{"formula": "free-standing rutile (P42/mnm) TiO2(110) slab with 4 cation layers", "case": "2×1 surface supercell (38 Å²), each surface carrying 2 substitutional NH on O sites", "xc": "r²SCAN+rVV10", "remark": "not checked against measurements", "surface stress along the cell's 5.90 Å edge (positive if tensile) [N/m]": -0.06, "surface stress perpendicular to the cell's 5.90 Å edge (positive if tensile) [N/m]": 1.60, "magnitude of the shear surface stress along the cell's 5.90 Å edge [N/m]": 0.01}